| Crystal | System | Method | Remark | O 1s XPS binding energy shift (initial-state approximation) referenced to the mean of all O sites in the defect-free film [eV] | Initial-state O 1s core-level binding energy shift relative to the same atom in the defect-free structure [eV] |
|---|---|---|---|---|---|
| amorphous-phase InGaZnO4 | O atom (bonded to 1 In, 1 Ga and 2 Zn; 2.90 Å from the defect) at an O vacancy holding one H (charge -1; as H on metal; the missing O was bonded to 1 Ga and 2 Zn; nearest metals Ga at 1.7 Å, Zn at 1.9 Å, Zn at 2.1 Å, Ga at 3.2 Å and Ga at 3.6 Å) | DFT (r2SCAN) | not checked against measurements; a learned potential made the glass; it may ionize in a larger cell; metals trap two of the electrons, and in HSE06 such forms are almost never as stable as charge +1; without the cell's charged background, about 0.2 eV higher per unit of positive charge; with the core hole its sign may differ | 0.00 | -0.01 |
| amorphous In-Ga-Zn oxide (In:Ga:Zn = 3:1:1) | O atom (bonded to 2 In, 1 Ga and 1 Zn; 2.84 Å from the defect) at interstitial H (charge -1; as H on metal; nearest metals In at 1.8 Å, Ga at 1.9 Å, In at 2.8 Å, In at 3.0 Å and In at 3.2 Å) | DFT (r2SCAN) | not checked against measurements; a learned potential made the glass; usually not the lowest form at this charge; without the cell's charged background, about 0.2 eV higher per unit of positive charge; with the core hole its sign may differ | -0.20 | -0.11 |
| amorphous In-Ga-Zn oxide (In:Ga:Zn = 2:2:1) | O atom (bonded to 2 Ga and 1 Zn; 3.62 Å from the defect) at interstitial H (charge +1; as a hydroxyl; nearest metals Ga at 2.3 Å, Zn at 2.5 Å, Zn at 2.9 Å, In at 3.0 Å and In at 3.1 Å) | DFT (r2SCAN) | not checked against measurements; a learned potential made the glass; without the cell's charged background, about 0.2 eV higher per unit of positive charge; with the core hole its sign may differ | 0.13 | 0.16 |
| amorphous oxide with a metal composition of In:Ga:Zn = 1:1:2 | O atom (bonded to 1 In and 3 Zn; 2.85 Å from the defect) at an O vacancy holding one H (charge -1; as H on metal; the missing O was bonded to 2 Ga and 1 Zn; nearest metals Ga at 1.6 Å, Zn at 2.0 Å, In at 3.0 Å, Zn at 3.2 Å and Zn at 3.4 Å) | DFT (r2SCAN) | not checked against measurements; a learned potential made the glass; it may ionize in a larger cell; metals trap two of the electrons, and in HSE06 such forms are almost never as stable as charge +1; includes a lasting rearrangement of the glass; without the cell's charged background, about 0.2 eV higher per unit of positive charge; with the core hole its sign may differ | 0.25 | 0.15 |